* rhombohedral Mg3Ag2Al7 [R-3m, rhombohedral], Ge incorporated on the Al sublattice (7-fold site), 1 in 28: TASK (remark: doubtful) near-Fermi-level density of states (DOS, window half-width ≈ 0.4 eV) 0.275 states/eV per atom
* monoclinic Sr3Mg2In9 [C2/m, monoclinic], Si incorporated on the In sublattice (8-fold site), 1 in 18: hybrid DFT (HSE06) near-Fermi-level density of states (DOS, window half-width ≈ 0.4 eV) 0.343 states/eV per atom
* trigonal CoAl11 [P-3m1, trigonal]: PBEsol+SOC near-Fermi-level density of states (DOS, window half-width ≈ 0.4 eV) 0.480 states/eV per atom, largest single-site spin moment (m_max) 0.562 μB, largest single-atom μ_orb (magnitude) 0.017 μB
* TiAl3-type TaPd3, Sc incorporated on the Pd sublattice (site 1 of 2), 1 in 27: DFT-PBEsol near-Fermi-level density of states (DOS, window half-width ≈ 0.4 eV) 0.459 states/eV per atom